Calculated properties

At the HSE06-D3(BJ) on r2SCAN+rVV10 geometries level, an anti-aligned van der Waals bilayer of ZrSe₂ with an AbC bottom layer and a CbA top layer (at -2% biaxial strain, sites lettered from the bottom, anions in capitals) (remark: not checked against measurements; sensitive to the layer spacing, which this method didn't relax) shows a total energy relative to the AbC AcB stacking of 114.74 meV per unit cell.
According to optB86b-vdW, the midpoint configuration between AbC AcB and AbC BaC in antiparallel-stacked bilayer SnS₂ (at +2% biaxial strain, sites lettered from the bottom, anions in capitals) (remark: not checked against measurements; sensitive to the choice of valence shells) has a total energy relative to the AbC AcB stacking of 21.91 meV per unit cell and a van der Waals gap (distance between facing atomic planes) of 3.048 Å.
According to r2SCAN+rVV10, the midpoint configuration between AbC AcB and AbC BaC in antiparallel-stacked bilayer HfS₂ (at -4% biaxial strain, sites lettered from the bottom, anions in capitals) (remark: not checked against measurements) has a total energy relative to the AbC AcB stacking of 11.03 meV per unit cell and a van der Waals gap (distance between facing atomic planes) of 3.151 Å.
According to r2SCAN+rVV10, the midpoint configuration between AbC AcB and AbC BaC in antiparallel-stacked bilayer HfSe₂ (at -4% biaxial strain, sites lettered from the bottom, anions in capitals) (remark: not checked against measurements) has a total energy relative to the AbC AcB stacking of 12.07 meV per unit cell and a van der Waals gap (distance between facing atomic planes) of 3.271 Å.